First-principles data

When Bi12NbO20 (space group I23) (at 300 K) is calculated with r2SCAN (remark: metallic, and in good metals electrons carry most of the heat; the lattice part leaves out scattering by electrons, so may be too high), the κ$_L$ is 1.0 W/m·K, the isotopically pure lattice thermal conductivity is 1.0 W/m·K, the lattice thermal conductivity including grain-boundary scattering (100 nm grains) is 0.89 W/m·K, the thermal diffusivity due to phonons is 0.48 mm²/s, the volumetric heat capacity at constant volume is 2.12 MJ/(m³ K) and the specific-heat-weighted anharmonic phonon linewidth in percent of frequency is 4.9.

When BiNiO3 (space group P-1) (at 300 K) is calculated with r2SCAN+U, the κ$_L$ is 3.2 W/m·K, the isotopically pure lattice thermal conductivity is 3.2 W/m·K, the lattice thermal conductivity including grain-boundary scattering (100 nm grains) is 2.2 W/m·K, the thermal diffusivity due to phonons is 1.1 mm²/s, the volumetric heat capacity at constant volume is 2.86 MJ/(m³ K) and the specific-heat-weighted anharmonic phonon linewidth in percent of frequency is 2.8.

We ran r2SCAN+U on PbNi(SeO$_3$)$_2$ (space group Cmc2$_1$, orthorhombic) (at 300 K) and found that its κ$_L$ is 1.2 W/m·K, its isotopically pure lattice thermal conductivity is 1.2 W/m·K, its lattice thermal conductivity including grain-boundary scattering (100 nm grains) is 1.1 W/m·K, its thermal diffusivity due to phonons is 0.54 mm²/s, its volumetric heat capacity at constant volume is 2.25 MJ/(m³ K) and its specific-heat-weighted anharmonic phonon linewidth in percent of frequency is 4.3.

When MnB$_2$O$_4$ (space group C2/c, monoclinic) (at 600 K) is calculated with r2SCAN+U, the lattice thermal conductivity along the a axis is 3.8 W/m·K, the κ$_{ph}$ ∥ b is 6.1 W/m·K and the lattice thermal conductivity along the c axis is 8.5 W/m·K.

We ran r2SCAN on Ga$_2$Si$_2$O$_7$ (space group P2$_1$/c, monoclinic) (at 600 K) and found that its κ$_L$ is 5.0 W/m·K, its isotopically pure lattice thermal conductivity is 5.0 W/m·K, its lattice thermal conductivity including grain-boundary scattering (100 nm grains) is 3.6 W/m·K, its thermal diffusivity due to phonons is 1.5 mm²/s, its volumetric heat capacity at constant volume is 3.29 MJ/(m³ K) and its specific-heat-weighted anharmonic phonon linewidth in percent of frequency is 3.3.

When YInSe$_3$ (space group R3m, rhombohedral) (at 600 K) is calculated with r2SCAN+rVV10, the κ$_L$ is 2.9 W/m·K, the isotopically pure lattice thermal conductivity is 2.9 W/m·K, the lattice thermal conductivity including grain-boundary scattering (100 nm grains) is 2.2 W/m·K, the thermal diffusivity due to phonons is 2.0 mm²/s, the volumetric heat capacity at constant volume is 1.43 MJ/(m³ K) and the specific-heat-weighted anharmonic phonon linewidth in percent of frequency is 2.8.

We ran r2SCAN on LaAuO$_3$ (space group P2$_1$/m, monoclinic) (at 600 K) and found that its κ$_L$ is 5.2 W/m·K, its isotopically pure lattice thermal conductivity is 5.2 W/m·K, its lattice thermal conductivity including grain-boundary scattering (100 nm grains) is 3.7 W/m·K, its thermal diffusivity due to phonons is 2.1 mm²/s, its volumetric heat capacity at constant volume is 2.47 MJ/(m³ K) and its specific-heat-weighted anharmonic phonon linewidth in percent of frequency is 3.7.

We ran r2SCAN on dimolybdenum carbide (space group P$\bar{3}$1m, trigonal) (at 600 K) (remark: metallic, and in good metals electrons carry most of the heat; by r2SCAN, their part is 15 W/(m K) at 300 K; the lattice part leaves out scattering by electrons, so may be too high) and found that its lattice thermal conductivity along the a axis is 9.2 W/m·K, its κ$_{ph}$ ∥ b is 9.2 W/m·K and its lattice thermal conductivity along the c axis is 7.8 W/m·K.